DFT results

We ran LAK on r2SCAN geometries on the P-4m2 phase of GaAlAs<sub>2</sub> in which carbon substitutes for 12.5% of the gallium atoms (1.4×10²¹ dopants per cm³) (chemically ordered alloy, periodic neutral impurities, r2SCAN lattice of the undoped host, spin-orbit coupling neglected) (remark: not checked against measurements; its carriers are neither clearly free nor bound) and found that its calculated mean energy of the minority-spin in-gap impurity band above the valence band maximum is 1.51 eV, its calculated lower edge of the minority-spin impurity band in the gap relative to the VBM is 0.90 eV, its calculated top of the spin-down (minority) in-gap impurity band, referenced to the valence band top is 1.69 eV, its occupancy of the minority-spin in-gap impurity band is 13 %, its proportion of the impurity-induced minority-spin gap states residing on carbon is 20 % and its weight on the first coordination shell of C of the minority-spin impurity band (IB) within the bandgap is 36 %. We ran optB88-vdW//rev-vdW-DF2 on the reaction SiH3CH3* → SiH2CH3* + H* on Si-terminated tetragonal MoSi2(112) precovered with 3.6 (Cp) per nm² (1.65 nm² cell) (remark: not checked against measurements; the layer rearranges into a higher form than its reference, and a lower one may exist; the search may have missed a lower arrangement of the layer) and found that its reaction energy for separately adsorbed reactants and products is 0.17 eV.